{"formula": "interstitial H at the interfaces of SiO2 on both polar surfaces of Al0.25Ga0.75N", "case": "2.4 Å into the amorphous SiO2 from interface 1, the metal face, (0001), of Al0.25Ga0.75N against SiO2, bonded to 1 O at charge +1, bonded to 1 Al + 1 Si at charge -1", "xc": "HISS", "remark": "one site in one model; shallow levels aren't counted; its depth differs with its charge", "lowest-energy charge state with the Fermi level at the Al0.25Ga0.75N valence band edge [e]": 1, "stable charge q at the Al0.25Ga0.75N conduction-band edge Fermi level position [e]": -1}
{"formula": "AlN(10-10), with one NH2 on each top Al and one H on each top N", "case": "reaction N-AlMeCl* + H → N-AlMe* + HCl (ligand's removal by a hydrogen atom; following N-H* + AlMe2Cl → N-AlMeCl* + CH4; the grafted Al is bonded to one N and one NH2 of the surface), 0.93 nm² cell", "xc": "rev-vdW-DF2//r2SCAN+rVV10", "remark": "not checked against measurements; includes a rearrangement after desorption", "energy required to desorb the gaseous product [eV]": -0.11}
{"formula": "zinc-blende gallium arsenide", "case": "(Cu_Ga–Li_i) defect complex, charge -1, atom: Li with 1 Cu at 2.38 Å, 3 Ga at 2.64 Å and 6 As at 2.69 to 2.91 Å, part of the defect", "xc": "r2SCAN ΔSCF", "remark": "such values missed their lab check, which had only other elements; one k-point can split like atoms by about 0.3 eV", "Li 1s core-level shift with respect to Li_Ga in the -2 charge state [eV]": 2.41, "initial-state Li 1s binding-energy shift with respect to the Li_Ga defect with charge -2 [eV]": 2.23, "Li 1s XPS shift due to final-state effects (referenced to lithium substituting for gallium in the -2 charge state) [eV]": 0.18}
{"formula": "θ-aluminum oxide", "sg": "No. 12", "case": "Zn_i, in the lowest-energy configuration along its migration path", "xc": "HSE", "remark": "not checked against measurements", "lowest of the three principal elastic dipole components, charge +2, Fermi level pinned to the VBM (positive = lattice dilation) [eV]": 5.5, "second-largest principal value of the elastic dipole tensor P_ij at q = +2 with the Fermi level at the valence band edge (positive sign for expansion) [eV]": 18.9, "largest principal value of the elastic dipole tensor in charge state +2 with the Fermi level at the VBM (positive for lattice expansion) [eV]": 28.1}
{"formula": "a shorted capacitor of tetragonal (P4mm) PbTiO3 (001) on SrO-ended SrRuO3(001) and under Al(001)", "case": "17 cation planes thick, ending in TiO2, cubic perovskite SrRuO3 and fcc Al strained to fit the film, abrupt single-domain model, polarized away from the top interface", "xc": "r2SCAN+rVV10", "remark": "not checked against measurements", "average out-of-plane polar cation–anion displacement in the bulk [angstrom]": 0.41}
{"formula": "amorphous Sc2O3", "case": "one Ne atom, at one cell's bottleneck, centred 2.14 Å from the nearest atom of the undisturbed glass, closest contact Ne to Sc 2.31 Å", "xc": "transition-state theory on r2SCAN+rVV10", "remark": "not checked against measurements; a learned potential made the glass; bonds of the glass change; the gas only turns or shifts at the saddle; uncertain by an order of magnitude or more; a real film may be far more permeable", "log10 permeability coefficient (mol m⁻¹ s⁻¹ Pa⁻¹) for that cell at 25 °C, dilute gas": -58.1, "log10 permeability coefficient (mol m⁻¹ s⁻¹ Pa⁻¹) for that cell at 200 °C, dilute gas": -41.8, "log10 permeability coefficient (mol m⁻¹ s⁻¹ Pa⁻¹) for that cell at 400 °C, dilute gas": -33.5}
{"formula": "hydrogen-passivated Ge(100)-2×1 surface with a single H on every dimer atom", "case": "C atom (in C2H6Ga; bonded to 3 H and Ga; one of 2 alike) of reacted GaMe3 (split into C2H6Ga (on Ge) and CH3 (on Ge)), surface concentration Γ = 0.78 nm⁻²", "xc": "PBEsol ΔSCF on r2SCAN+rVV10 geometries", "remark": "its lab check passed, but had no case like this; other products may be lower", "C 1s core ionization energy (relative to the vacuum level of the surface with no adsorbate, calibrated using one experimental peak) [eV]": 288.64}
{"formula": "hydroxylated wurtzite ZnO(0001), with 5.6 bridging OH per nm²", "case": "ordered monolayer of the aminosilane C16H37NSi (O-H* + R-SiMe2(NMe2) → O-SiMe2R* + HNMe2, R = dodecyl)", "xc": "BEEF-vdW on rev-vdW-DF2 geometries", "remark": "this kind of calculation missed its lab check; the polar slab has an unscreened field", "energetically most favourable coverage on a per-molecule basis, of 2.22 and 2.77 [molecules/nm²]": 2.77}
{"formula": "solid Zn(C12H28NP2Te2)2 (C12H28NP2Te2 has SMILES CC(C)P(=[Te])(N=P([Te-])(C(C)C)C(C)C)C(C)C)", "case": "molecular crystal, SG P21/c, 4 f.u./primitive cell", "xc": "rev-vdW-DF2", "remark": "this method missed its lab check on differences between like compounds; this functional's sublimation energies depend on the pseudopotentials", "ΔE_sub (static, no vibrations) [kJ/mol]": 227.2, "ΔH_subl at 298 K (est., static energy less 2RT) [kJ/mol]": 222.2, "negative of the intermolecular lattice energy [kJ/mol]": 234.5, "intramolecular energy change on going from the crystal conformation to the relaxed gas-phase conformation [kJ/mol]": -7.3}
{"formula": "step TaI* → Ta* + I* on the Al-terminated Al3Ta(110) surface with an Al precoverage of 17.2 nm⁻²", "case": "1.4 nm² surface supercell", "xc": "r2SCAN+rVV10//rev-vdW-DF2", "remark": "the same calculation in rev-vdW-DF2 missed its lab check on clean surfaces' barriers; the surface itself rearranges; an adsorbed state may be short-lived; the barrier may be far too high, as the path may not begin at the reactant's lowest pose; only an estimate, as no saddle converged; the top lies below the separated reactants or products", "barrier height from the adsorbed reactant to the transition state [eV]": 0.64, "E_a,rev (from separately adsorbed products) [eV]": -0.30}
{"formula": "Si–Si bond cleavage in the silicon cluster model SiH3-SiH3 by HF2⁻ in aqueous solution", "case": "2 additional explicit water molecules, 1 M etchant, associative pathway, not the lowest path found", "xc": "DLPNO-CCSD(T)/CBS//B3LYP-D4 plus ωB97M-V/SMD solvation", "remark": "this method missed its lab check", "Gibbs free energy barrier at 25 °C (largest rise from the reactants or any preceding minimum) [kJ/mol]": 105.9}
{"formula": "Au(001)/P4mm-PbTiO3(001)/Au(001) junction in short circuit", "case": "ferroelectric thickness 16 cation layers, lower face TiO2, upper face PbO, fcc gold contacts strained to match it, ideally abrupt interfaces, one domain, P toward the top contact after switching on its own from the opposite direction", "xc": "r2SCAN+rVV10", "remark": "not checked against measurements; the electrode is strained by up to 5.7%", "through-thickness electric field in the film (positive along P, negative against it) [MV/cm]": -2.4}
{"formula": "wurtzite gallium nitride", "case": "(As_N–Be_Ga) defect complex, lowest-energy structure taken separately for each charge", "xc": "DD-r2SCAN", "remark": "not checked against measurements", "lowest of the three principal elastic dipole components, charge -1, Fermi level pinned to the VBM (positive = lattice dilation) [eV]": 10.1, "second-largest principal value of the elastic dipole tensor P_ij at q = -1 with the Fermi level at the valence band edge (positive sign for expansion) [eV]": 12.7, "largest principal value of the elastic dipole tensor in charge state -1 with the Fermi level at the VBM (positive for lattice expansion) [eV]": 15.5}
{"formula": "YAl3N4", "sg": "No. 8", "case": "Pt_Al, ordered alloy, substitution at a 2a site surrounded by 4 nitrogen atoms on average 1.95 Å away, grown to best favour this substitution, with platinum and aluminum chemical potentials of -0.45 and -2.23 eV referenced to the pure elements", "xc": "r2SCAN with HSE06 band edges", "remark": "the host itself is unstable; the chemical potentials are unsure; an unsure finite-size correction; not checked against measurements", "defect formation energy at the valence band maximum (q = +3) [eV]": 1.44}
{"formula": "polar o-phase (Pca21) HfO2 (001) layer between two grounded Ni-terminated NiSi2 (001) contacts", "case": "8-cation-plane slab, NiSi2 in the fluorite structure epitaxially strained to the slab, atomically abrupt contacts, no domain walls, zero of polarization at cubic fluorite", "xc": "RPBE on r2SCAN+rVV10 geometries", "remark": "the same calculation in r2SCAN+rVV10 missed its lab check; the electrode is strained by up to 6.7%; includes any change in the interface's bonding", "change in electron barrier height on polarisation reversal (pointing away from the electrode minus towards it) [eV]": -0.51}
{"formula": "beta-Si3N4", "sg": "P63/m", "case": "As on Si's site, charge -3, As relaxed off the site, like an interstitial beside a vacancy", "xc": "HSE", "3rd shortest As–N distance, counting neighbors of As and of its unrelaxed position [angstrom]": 2.87, "radial force constant for the 3rd shortest As–N contact (counting N atoms neighbouring As or its unrelaxed site) [eV/Å²]": 2.0, "As–N distance (4th nearest N among the neighbors of As and of its original site) [angstrom]": 3.71, "longitudinal spring constant between arsenic and its 4th nearest nitrogen atom among the neighbors of its relaxed and initial positions [eV/Å²]": -0.4}
{"formula": "interfacial N-vacancy–H complex in the coherently strained Al0.25Ga0.75N/GaN(0001) heterostructure", "case": "1.0 Å into the Al0.25Ga0.75N from interface 1, the Ga face, (0001), of GaN against Al0.25Ga0.75N", "xc": "HSE", "remark": "one site in one model; the passivant doesn't stay bonded at the defect; not checked against measurements", "binding energy (positive if bound) relative to interstitial H 5.0 Å into the Al0.25Ga0.75N (Fermi level at the VBM of GaN) [eV]": -0.16, "binding energy (positive if bound) relative to interstitial H 5.0 Å into the Al0.25Ga0.75N (Fermi level at mid-gap of GaN) [eV]": 0.78}
{"formula": "the gas-phase protolysis WH2(O)Cl2 + H2 → WH3(O)Cl + HCl", "xc": "r2SCAN-D4//ωB97X-D3(BJ)", "remark": "the same calculation in ωB97M-V missed its lab check on transition metals' reaction enthalpies", "reaction enthalpy ΔH_r (298 K) [kJ/mol]": 103.4}
{"formula": "R3m InGaZnO4 with 11.1% of the Ga atoms replaced by Te (1.4×10²¹ cm⁻³)", "case": "crystal with separate Ga and Zn layers, neutral dopants in a periodic supercell, undoped r2SCAN lattice parameters, C_s site symmetry, without SOC", "xc": "LAK on r2SCAN geometries", "remark": "not checked against measurements; another form is close in energy, and other methods may prefer it", "computed centroid of the majority-spin Te p-derived in-gap level, measured from the valence band maximum [eV]": 1.54, "computed onset of the majority-spin Te p-derived gap state above the VBM [eV]": 1.49, "computed upper edge of the majority-spin Te p in-gap level relative to the VBM [eV]": 1.57, "occupancy of the majority-spin Te p level in the band gap [%]": 100, "Te character of the majority-spin Te p level in the band gap [%]": 50}
{"formula": "gas-phase protolysis Ir(MeCp)(cod) + N2H4 → Ir(NH2NH)(cod) + MeCpH", "case": "MeCpH: 1-methylcyclopentadiene, cod: 1,5-cyclooctadiene", "xc": "PW6B95-D3(BJ)//ωB97X-D3(BJ)", "remark": "the same calculation in ωB97M-V missed its lab check on transition metals' reaction enthalpies", "reaction enthalpy ΔH_r (298 K) [kJ/mol]": 145.8}
{"formula": "freestanding ZrO2 membrane with (-111) faces and 6 cation layers, derived from the monoclinic P21/c polymorph", "case": "bare surfaces, 1 Al-for-Zr and 1 F-for-O substitutions per 44 Å² cell, dopants in the second cation layer", "xc": "LDA on r2SCAN+rVV10 geometries", "remark": "not checked against measurements", "doping energy per Al atom with corundum Al2O3 and HF as reservoirs, forming monoclinic ZrO2 and H2O [eV per Al]": 0.243, "change in the vacuum level difference across the slab relative to the undoped slab (surface closer to the dopants minus surface farther away) [eV]": 0.04}
{"formula": "gas-phase ion-pair formation e⁻ + InCl(NMe2)2 → InCl(NMe2)⁻ + NMe2⁺ (rearranged) + e⁻", "xc": "B2GP-PLYP-D3(BJ)//ωB97X-D3(BJ)", "remark": "not checked against measurements", "thermodynamic threshold energy at 0 K [eV]": 5.42}
{"formula": "wurtzite-structure ZnO with 8.33% cation-site occupancy by scandium and 4.17% charge-compensating metal-site vacancies", "case": "zero stress, one Zn42Sc4O48 SQS supercell, coherent switching path through the planar layered-hexagonal structure", "xc": "r2SCAN+rVV10", "remark": "not checked against measurements", "polarization switching barrier [meV per formula unit]": 54.1, "total energy change on polarization reversal with the dopant configuration frozen [meV per formula unit]": -3.6}
{"formula": "SiH3CH3* → CH3* + SiH3* on Si-terminated NbSi2(10-12) with 13.7 preadsorbed Si atoms/nm²", "case": "1.53 nm² surface supercell", "xc": "rev-vdW-DF2", "remark": "this method missed its lab check on clean surfaces' barriers; the surface itself rearranges; the layer rearranges into a higher form than its reference, and a lower one may exist; the layer has a lower arrangement that the search missed", "E_a,rev (from separately adsorbed products) [eV]": 2.50}